compound & symmetry & method & result \\
\hline
PdTcI6 & C2/m & r2SCAN+rVV10 & nearest neighbours (Pd–I) 2.64 Å; nearest neighbours (Tc–I) 2.70 Å \\
tetragonal intermetallic V$_5$Ru$_4$Ir & No. 123 & DFT-r2SCAN & nearest neighbours (V–Ru) 2.53 Å; nearest neighbours (V–Ir) 2.68 Å \\
monoclinic cesium thallium indium iodide (Cs$_2$TlInI$_4$) & No. 10 & r2SCAN+rVV10 & nearest neighbours (In–I) 3.51 Å; nearest neighbours (Tl–I) 3.52 Å; nearest neighbours (Cs–I) 3.79 Å \\
LiCuMnCl6 & P42nm & r2SCAN+U & nearest neighbours (Cu–Cl) 2.27 Å; nearest neighbours (Mn–Cl) 2.27 Å; nearest neighbours (Li–Cl) 2.40 Å \\
CsZnP3O9 & R3 & DFT-r2SCAN & nearest neighbours (P–O) 1.48 Å; nearest neighbours (Zn–O) 2.08 Å; nearest neighbours (Cs–O) 3.03 Å \\
rhombohedral ordered Ba$_{0.8}$Ca$_{0.2}$H$_2$ & No. 166 & DFT-r2SCAN & nearest neighbours (Ca–H) 2.30 Å; nearest neighbours (Ba–H) 2.67 Å \\
tetragonal intermetallic La$_2$Ag$_4$Zn$_3$Ga & No. 115 & DFT-r2SCAN & nearest neighbours (Ag–Zn) 2.55 Å; nearest neighbours (Ag–Ga) 2.62 Å; nearest neighbours (La–Ag) 3.35 Å \\
tetragonal ordered Zr$_{0.5}$Ti$_{0.5}$Ga$_3$ & No. 123 & DFT-r2SCAN & nearest neighbours (Ga–Ga) 2.79 Å; nearest neighbours (Ti–Ga) 2.79 Å; nearest neighbours (Zr–Ga) 2.85 Å \\
CaCoZnGa2 & P4/mmm & DFT-r2SCAN & nearest neighbours (Co–Ga) 2.26 Å; nearest neighbours (Co–Zn) 2.31 Å; nearest neighbours (Ca–Zn) 3.19 Å \\
tetragonal intermetallic MgIr$_2$Al & No. 123 & DFT-r2SCAN & nearest neighbours (Ir–Al) 2.62 Å; nearest neighbours (Mg–Ir) 2.62 Å \\
orthorhombic cerium telluride (CeTe$_2$) & No. 71 & r2SCAN+rVV10 & nearest neighbours (Te–Te) 3.03 Å; nearest neighbours (Ce–Te) 3.12 Å \\
monoclinic lithium magnesium palladium oxide (Li$_3$Mg$_2$PdO$_6$) & No. 12 & DFT-r2SCAN & nearest neighbours (Pd–O) 1.99 Å; nearest neighbours (Mg–O) 2.07 Å; nearest neighbours (Li–O) 2.08 Å \\